DFT results

| Formula | Space group | System | Method | Remark | Result |
|---|---|---|---|---|---|
| ZrTiPt₁₀ | #12 | - | EAM (force field) | - | transverse acoustic velocity v_T in polycrystalline form 1.361 km/s; Debye temperature derived from elastic moduli 182.9 K |
| NiNb2S4Se2 | - | Sb substituting for S (next to 3 Nb) in a sheet, 1 in 12 | HISS | doubtful | work function Φ 5.25 eV |
| MnPt3 | P63/mmc | (0001) surface, 11.2 Å film | GGA-PBEsol | - | D(E) averaged from about 0.2 eV below to about 0.2 eV above E_F 0.996 states/eV per atom; largest single-site spin moment (m_max) 3.895 μ_B |
| VAu3 | P4/nmm | (101) surface, 9.1 Å film | r2SCAN meta-GGA | - | work function Φ 4.77 eV |
| Ag₂CuAl₂ | #160 | Ni-on-Cu substitution, substitution level 1/7 | GGA-PBEsol | - | substitutional energy -0.20 eV |
| BaPdSn | #198 | - | MS-PBEl | doubtful: it includes the strain energy of another functional's geometry | heat of formation -0.80 eV per atom |
| ScAlGe (100) surface | #63 | 5.9 Å thick | HSE06 hybrid DFT | doubtful: it includes the strain energy of another functional's geometry | γ_surf 1.35 J m⁻² |
| ScZr₃Sn₂ | #115 | - | r2SCAN meta-GGA | - | cell parameter a 4.184 Å; lattice parameter c 7.912 Å |
| Ti₂Pd₅Cu | #139 | - | r2SCAN meta-GGA | - | D(E) averaged from about 0.4 eV below to about 0.4 eV above E_F 0.769 states/eV per atom; DOS spin polarization near E_F 54.58 %; largest single-site spin moment (m_max) 0.501 μ_B |
| Sn₂Sb₂STe₄ | #164 | Se-on-Te substitution (6-fold site), substitution level 1/16 | r²SCAN+rVV10 | - | substitutional energy -0.27 eV |
| TaNb₉ (101) surface | #123 | 9.6 Å thick | HSE06 hybrid DFT | - | computed bandgap 0.00 eV |
| FeCo₄Ni₂ (11-20) surface | #160 | 4.9 Å thick | GGA-PBEsol | - | D(E) averaged from about 0.2 eV below to about 0.2 eV above E_F 1.259 states/eV per atom; DOS spin polarization near E_F -71.77 %; largest single-site spin moment (m_max) 2.931 μ_B |